cubic C (space group #227), substitutional tin atom next to a substitutional magnesium atom (SnC–MgC), charge +2, spin 1, about C3v symmetry, nucleus: Mg with 9 C at 1.82 to 2.05 Å and 1 Sn at 2.25 Å, part of the defect, 3.73 Å from the atom with the most spin by HSE06 (remark: probably depends on the cell's size; the isotropic part lacks core polarization) => smallest-magnitude principal value of the ²⁵Mg hyperfine tensor 1.12 MHz, ²⁵Mg HFC principal component A_ii (middle in magnitude) 1.12 MHz, magnesium-25 hyperfine interaction along the principal axis of strongest coupling 2.79 MHz
cubic MgO (space group #225), interstitial hydrogen next to a fluorine-on-oxygen substitution (H_i–F_O), charge +1, spin 1/2, about C3v symmetry, nucleus: Mg with 1 H at 2.00 Å and 6 O at 2.08 to 2.16 Å, 2.0 Å from the atom with the most spin by HSE06 (remark: this charge is never the stable one; the isotropic part lacks core polarization) => smallest-magnitude principal value of the ²⁵Mg hyperfine tensor 3.02 MHz, ²⁵Mg HFC principal component A_ii (middle in magnitude) 3.68 MHz, magnesium-25 hyperfine interaction along the principal axis of strongest coupling 3.68 MHz